{"formula": "trigonal Cs2BaTe2", "sg": "P-3m1, no. 164", "xc": "r2SCAN", "energy of formation [eV/atom]": -1.5}
{"formula": "tetragonal Cs4AgBi", "sg": "I4_1/amd, no. 141", "xc": "PBE", "energy of formation [eV/atom]": -0.2}
{"formula": "trigonal potassium hexahydridosilicate", "xc": "r2SCAN", "energy of formation [eV/atom]": -0.2}
{"formula": "tetragonal VWO4", "sg": "I4_1md, no. 109", "xc": "r2SCAN+U", "energy of formation [eV/atom]": -2.3}
{"formula": "hexagonal LiY2CuGe2", "sg": "P-6m2, no. 187", "xc": "r2SCAN", "energy of formation [eV/atom]": -0.8}
{"formula": "orthorhombic YMnAsN", "sg": "Pmmn, no. 59", "xc": "r2SCAN", "energy of formation [eV/atom]": -0.9}
{"formula": "Cs2CdFeO4", "sg": "I-4", "xc": "r2SCAN+U", "energy of formation [eV/atom]": -1.5}
{"formula": "monoclinic Fe3NiAs4", "sg": "P2_1/m, no. 11", "xc": "r2SCAN", "energy of formation [eV/atom]": -0.1}
{"formula": "Cr(SO4)(OH)", "sg": "Cc", "xc": "PBE", "energy of formation [eV/atom]": -1.5}
{"formula": "orthorhombic CsCu2NbSe4", "sg": "Ama2, no. 40", "xc": "PBE", "energy of formation [eV/atom]": -0.8}
{"formula": "perovskite thallium manganese trifluoride", "xc": "HSE06", "energy of formation [eV/atom]": -2.5}
{"formula": "monoclinic LiFe2F6", "sg": "C2/m, no. 12", "xc": "PBE", "energy of formation [eV/atom]": -2.3}
{"formula": "orthorhombic Rb2BaCrSe4", "sg": "Fmm2, no. 42", "xc": "r2SCAN", "energy of formation [eV/atom]": -1.3}
{"formula": "tetragonal EuPd2Cd2", "sg": "I4/mmm, no. 139", "xc": "r2SCAN", "energy of formation [eV/atom]": -0.5}
{"formula": "SrGaSi", "sg": "P-6m2", "xc": "r2SCAN", "energy of formation [eV/atom]": -0.6}
{"formula": "NaCa2Fe2O5", "sg": "P1", "xc": "r2SCAN+U", "energy of formation [eV/atom]": -2.3}
{"formula": "sulvanite Cu3VS4", "xc": "r2SCAN", "energy of formation [eV/atom]": -0.7}
{"formula": "monoclinic Rb2VO2(AsO4)", "sg": "P2_1, no. 4", "xc": "r2SCAN", "energy of formation [eV/atom]": -2.1}
{"formula": "tetragonal Rb2ReI6", "sg": "I4/m, no. 87", "xc": "r2SCAN+rVV10", "energy of formation [eV/atom]": -0.8}
{"formula": "tetragonal mercury difluoride", "sg": "I4/mcm, no. 140", "measured": "HgF2 (Fm-3m): formation enthalpy -405 kJ/mol (298 K)", "xc": "PBE", "energy of formation [eV/atom]": -1.2}
{"formula": "orthorhombic Li4CrN3", "sg": "Ibca, no. 73", "xc": "r2SCAN", "energy of formation [eV/atom]": -0.7}
{"formula": "hexagonal U3VSb5", "sg": "P6_3/mcm, no. 193", "xc": "PBE", "energy of formation [eV/atom]": -0.3}
{"formula": "rhombohedral Tl2Sn2S5", "sg": "R3, no. 146", "xc": "r2SCAN", "energy of formation [eV/atom]": -0.4}
{"formula": "orthorhombic YbMnSi", "sg": "Pnma, no. 62", "xc": "r2SCAN", "energy of formation [eV/atom]": -0.6}